With MS-B86bl, we obtain for D019 Ti3In [P63/mmc] (remark: doubtful: the average over energy may be far from the value at the Fermi level itself, and can even change the other way) a density of states within about 0.4 eV of the Fermi level of 1.187 states/eV per atom.
With optB86b-vdW, we obtain for a neutral Ge vacancy defect in GaZn2LaGe [P4/nmm] (calculated in a cell of 40 atoms) a density of states within about 0.4 eV of the Fermi level of 0.293 states/eV per atom.
With r²SCAN+rVV10, we obtain for Sn2Co3Ti2 [R3m] a density of states within about 0.4 eV of the Fermi level of 0.409 states/eV per atom, a spin polarisation near the Fermi level of 54.54 % and a largest spin moment on one atom of 1.190 μB.
With hybrid DFT (HSE06), we obtain for niobium disulphide [P4_2/mnm] a density of states within about 0.4 eV of the Fermi level of 0.406 states/eV per atom.